{"formula": "MnTa7Nb8S8", "sg": "P4mm", "xc": "r2SCAN+rVV10", "remark": "the magnetic order is undecided", "maximum on-site magnetic moment [Bohr magnetons]": 3.46, "μ_0M_s [T]": 0.09, "spin polarization ratio at the Fermi energy (absolute value) [%]": 24, "energy of the lowest non-ferromagnetic order relative to the ferromagnetic state [meV per magnetic atom]": 1}
{"formula": "intermetallic Mn3Pd", "sg": "Pm-3n", "case": "(210) surface", "xc": "r²SCAN", "surface energy [J/m2]": 1.63}
{"formula": "GeRuO3", "sg": "Cmc21", "xc": "r²SCAN", "remark": "the magnetic order is undecided", "maximum on-site magnetic moment [Bohr magnetons]": 1.11, "μ_0M_s [T]": 0.05, "spin polarization ratio at the Fermi energy (absolute value) [%]": 15, "energy of the lowest non-ferromagnetic order relative to the ferromagnetic state [meV per magnetic atom]": -5}
{"formula": "zinc iron oxide Zn7Fe22O40", "sg": "Cm", "xc": "r2SCAN+U", "calculated smallest direct gap [eV]": 1.74}
{"formula": "TiCa2GeO6", "sg": "P21/c", "xc": "HSE06", "calculated band gap [eV]": 4.82}
{"formula": "manganese gallium silicide Mn3Ga2Si4", "sg": "Cmcm", "xc": "PBEsol", "shear modulus [GPa]": 118, "Young's modulus of elasticity [GPa]": 290}
{"formula": "lithium iron osmium oxide Li2Fe2Os2O9", "sg": "P-3c1", "xc": "r²SCAN", "total magnetic moment per atom [μB per atom]": 0.80}
{"formula": "Ba3Mn3Hg2As3", "sg": "P4/nmm", "xc": "r²SCAN", "formation energy from the elements [eV atom⁻¹]": -0.83}
{"formula": "iridium tungsten oxide Ir2WO6", "sg": "Pna21", "case": "(120) surface", "xc": "r²SCAN", "surface energy [J/m2]": 1.84}
{"formula": "indium vanadium oxide InVO4", "sg": "P21/c", "xc": "r²SCAN", "formation energy from the elements [eV atom⁻¹]": -2.23}
{"formula": "thallium gold sulfide TlAuS2", "sg": "P2/c", "case": "spin-paired calculation", "xc": "r²SCAN", "formation energy from the elements [eV atom⁻¹]": -0.21}
{"formula": "bismuth selenide Bi4Se5", "sg": "C2/m", "xc": "r2SCAN+rVV10", "atomic volume [Å^3/atom]": 29.7}
{"formula": "intermetallic WRh", "sg": "Pmma", "xc": "r²SCAN", "formation energy from the elements [eV atom⁻¹]": -0.14}
{"formula": "CrAsS", "sg": "Pmn21", "xc": "r²SCAN", "ρ_calc [g/cm3]": 4.92, "cohesive energy Ec [eV atom⁻¹]": 3.69}
{"formula": "Nb4VN6", "sg": "P6322", "xc": "r²SCAN", "maximum on-site magnetic moment [Bohr magnetons]": 1.14, "μ_0M_s [T]": 0.11, "spin polarization ratio at the Fermi energy (absolute value) [%]": 76, "energy of the lowest non-ferromagnetic order relative to the ferromagnetic state [meV per magnetic atom]": 15}
{"formula": "Nb2Fe3Al", "sg": "P63/mmc", "case": "(11-20) surface", "xc": "r²SCAN", "E_vac − EF [eV]": 4.18}